Calculated properties

According to PBE0-D3(BJ), the gas-phase reaction TiH(OMe)3 → Ti(OMe)3 + H has a Ti-H bond distance to the departing ligand in the reactant complex of 1.700 Å, a cumulative Wiberg-Mayer bond order of the leaving ligand to the remaining fragment of 0.84, a relaxed stretching force constant of the bond being broken of 171 N/m, a net Bader charge on the leaving group in the reactant of -0.48 e and a non-ZPE-corrected dissociation energy to fragments in their unrelaxed geometries of 276 kJ mol⁻¹.